[DFT (r2SCAN)] TiSi2O6 (P43212), (116) surface: surface energy γ = 1.61 J/m²
[r2SCAN+rVV10] Al3SbTe3 (Pmn21, #31): E_form = -0.40 eV/atom
[DFT (PBEsol)] (0 1 0)-oriented Ga2Ti5 surface (P21/m, #11): surface energy γ = 2.03 J/m²
[DFT (r2SCAN)] Zr4SiB2N2 (P-6m2): bulk modulus = 210 GPa
[r2SCAN+rVV10, against HSE06's band edges] Zn2SbI (I-42d), interstitial H: defect donor level below the conduction band edge = 1.12 eV, acceptor ionisation energy (E_A − E_V) = 0.95 eV, depth of the defect's deepest level from the nearer band edge = 0.95 eV, defect formation energy of interstitial hydrogen in the +1 charge state for E_F at the top of the valence band = 0.70 eV
[DFT (r2SCAN)] BaSc2TiReRuGe (P4/nmm), (001) surface: work function φ = 1.87 eV
[r2SCAN+rVV10] Ge2S3 (Pnma): magnetization M = 0.00 Bohr magnetons per atom
[DFT (r2SCAN)] (1 1 0)-oriented O3SrTa surface (I4/mcm, #140): surface energy γ = 1.34 J/m²